DFT results

Ru_i in amorphous HfSiO4, net charge 0, mean of per-cell minimum-energy sites by r2SCAN (remark: this method missed its lab check; a learned potential made the glass) => shortest Ru–X distance (X = any atom) 2.08 Å
Hf0.5Zr0.5O2 (Pca2₁) doped with Ce at 6.25% of the cation sublattice, (111) film, 0% biaxial strain, one Hf15Zr15Ce2O64 SQS by HSE06 on r2SCAN+rVV10 geometries (remark: not checked against measurements) => calculated band gap (counting any defect levels) 3.99 eV